{"compound": "Hf12Ra5N18", "space_group": "#162", "method": "DFT-r2SCAN", "net moment [μB per atom]": 0.0}
{"compound": "Nb4Si3P5", "space_group": "P-42m", "method": "DFT-r2SCAN", "net moment [μB per atom]": 0.0}
{"compound": "PbTlTa2Hf4B8", "space_group": "#44", "method": "DFT-r2SCAN", "net moment [μB per atom]": 0.0}
{"compound": "orthorhombic In2Ba2O5", "method": "r²SCANh", "net moment [μB per atom]": 0.0}